Calculated properties

individual Mn adatom on Pt(111) at +1.5% (tensile) in-plane biaxial strain by r²SCAN+rVV10 (remark: not checked against measurements; the slab's magnetism may be an artefact) => activation energy for adatom hopping along the easiest direction 0.149 eV
the reaction Hf(NH3)I2* → HfI2* + NH3* on Hf/N-terminated HfN(100) by harmonic transition-state theory on r²SCAN+rVV10//rev-vdW-DF2 (remark: the same calculation in rev-vdW-DF2 missed its lab check on barriers) => log10 of the rate constant of the forward reaction in s⁻¹ at 200 °C 5.8, log10 of the rate constant of the forward reaction in s⁻¹ at 300 °C 7.1, log10 of the rate constant of the forward reaction in s⁻¹ at 400 °C 7.9, log10(k_rev/s⁻¹) at 300 °C, per site at unit coverages 5.5
formation of CH2OH* and H* from CH3OH* on the Ru(0001) slab with Cp preadsorbed at a surface density of 1.9 nm⁻², simulation cell of 1.59 nm² in the surface plane by harmonic transition-state theory on optB88-vdW//rev-vdW-DF2 (remark: the same calculation in rev-vdW-DF2 missed its lab check on clean surfaces' barriers; any barrier to entering the layer is left out) => log10(reaction probability per collision from the gas) at 300 °C, site blocking by the layer ignored -4.8
a free-standing (100) film of 6 cation layers cut from polar orthorhombic (Pca21) HfO2, polar axis c, 1×2 cell, bare, doped with 1 Ca for Hf and 1 O vacancy per 51 Å² cell, dopants in the middle layers by r²SCAN+rVV10 (remark: not checked against measurements; the doped film is only metastable; the k-mesh can miss a band edge) => E_vac − E_VBM at the surface with the higher E_vac 7.67 eV, ionization potential (IP) at the face with the lower vacuum level 7.14 eV, E_vac − E_CBM at the surface with the higher vacuum level 3.86 eV, E_EA on the low-vacuum-level side of the slab 3.33 eV, calculated energy band gap (counting any surface states) 3.82 eV
β-Si3N4 (P63/m), S on N's site, 2c (on the threefold axis) N site, charge -1, no free-carrier scattering, 1e20 defects/cm³, averaged over directions by PBEsol (partly with r²SCAN force constants) + T-matrix and Boltzmann transport (remark: the same calculation in r2SCAN missed its lab check on dopants that give free carriers; the defect's scattering is probably a little low; this method makes the pure crystal's conductivity far too high) => 300 K lattice thermal conductivity with phonon MFPs boundary-limited to 20 nm 16.0 W/m·K, 300 K lattice thermal conductivity with phonon MFPs boundary-limited to 100 nm 30.5 W/m·K, 300 K lattice thermal conductivity with phonon MFPs boundary-limited to 1000 nm 55.5 W/m·K
α-Ga2O3 (R-3c) with F on 4.17% of the O sites (2.6×10²¹ cm⁻³), periodic array of neutral dopants, at the undoped r2SCAN lattice, no spin-orbit coupling by HSE06 on r²SCAN geometries (remark: not checked against measurements) => host-core-aligned shift of the valence band maximum (VBM) with doping -0.084 eV, remaining spectral weight at the top of the valence band 91 %, F contribution to the valence band maximum 0.2 %, E_C(doped) − E_C(undoped) with the host cores aligned -0.415 eV, retained spectral weight at the conduction band minimum (CBM) 99 %, F contribution to the conduction band minimum 1.1 %
gaseous Mo(PhEt)(CO)2, name: dicarbonyl(ethylbenzene)molybdenum by binary-encounter-Bethe (BEB) theory on G0W0 levels//ωB97X-D3(BJ) (remark: not checked against measurements) => total electron ionization cross section at 50 eV 31.8 Å², total electron ionization cross section at 70 eV 33.5 Å², total electron ionization cross section at 100 eV 32.6 Å², total electron ionization cross section at 200 eV 25.9 Å², total electron ionization cross section at 500 eV 15.3 Å², total electron ionization cross section at 1000 eV 9.29 Å²
tetragonal zirconium trialuminide (Al3Zr) (I4/mmm), freestanding 0.71 nm (110) film, D0₂₃ structure, 5 atomic layers, Al-terminated on both faces, 300 K, current along [1-1-1] by RPBE on rescaled r²SCAN geometries (remark: not checked against measurements) => G_ball/W 4.31 G₀/nm, ballistic electrical conductance divided by cross-section area 0.468 ×10¹⁵ S/m², conductance per unit cross section relative to bulk in the ballistic limit 1.53, conductivity normalised by its bulk value at the same constant τ 1.30